DFT results

When Cd4Te3Se (Pmm2) is calculated with r2SCAN and r2SCAN+rVV10 (remark: signs depend on the cell's orientation), the electrons' part of the Pockels coefficient (r42) is 4.56 pm/V, the electrons' part of the Pockels coefficient (r23) is 4.54 pm/V, the electrons' part of the Pockels coefficient (r51) is -4.42 pm/V, the electrons' part of the Pockels coefficient (r13) is -4.41 pm/V and the electrons' part of the Pockels coefficient (r33) is -0.01 pm/V.
We ran r²SCAN on Y5Al3C4 (P4/mbm) and found that its mean phonon frequency (Y) is 165 cm-1, its mean phonon frequency (Al) is 275 cm-1 and its mean phonon frequency (C) is 456 cm-1.
When monoclinic calcium metaniobate (No. 12) (absolute temperature 600 K) is calculated with r²SCAN, the cubic forces at classical thermal displacements percent of harmonic is 20, the four phonon percent of heat carrying phonons scattering is 11 and the tunnelling percent of conductivity is 16.
We ran r2SCAN+rVV10 and r2SCAN on YInSeS (P-6m2) and found that its elastic constant (C11) is 78.5 GPa, its elastic constant (C12) is 27.7 GPa, its elastic constant (C13) is 27.8 GPa, its elastic constant (C33) is 88.5 GPa and its elastic constant (C44) is 23.0 GPa.
We ran HSE06 + SOC on conduction-band electrons in tetragonal Sr₂Ca₂BiSbO (No. 107) and found that its Seebeck coefficient at 300 K (doping 1e+18 per cm³) is -326 μV/K, its Seebeck coefficient at 300 K (doping 1e+19 per cm³) is -147 μV/K and its Seebeck coefficient at 300 K (doping 1e+20 per cm³) is -42 μV/K.
We ran r2SCAN+rVV10 and r2SCAN on triclinic ZnInGaTe₃S (No. 1) (remark: signs depend on the cell's orientation) and found that its piezoelectric stress coefficient (e11) is -0.03 C/m², its piezoelectric stress coefficient (e12) is 0.01 C/m², its piezoelectric stress coefficient (e13) is -0.01 C/m², its piezoelectric stress coefficient (e14) is 0.08 C/m², its piezoelectric stress coefficient (e15) is -0.02 C/m² and its piezoelectric stress coefficient (e16) is 0.02 C/m².
We ran r²SCAN on NbRhSn half-Heusler (absolute temperature 300 K) and found that its frequency below which heat is carried (50%) is 72 cm-1 and its frequency below which heat is carried (90%) is 166 cm-1.
When tetragonal PrRh₂Ge₂ (No. 139) is calculated with r²SCAN, the highest mode slope is 2.9 cm-1/GPa, the highest mode Gruneisen parameter is 1.50, the least Gruneisen parameter of modes from 50 cm-1 is 1.2 and the bulk modulus is 129 GPa.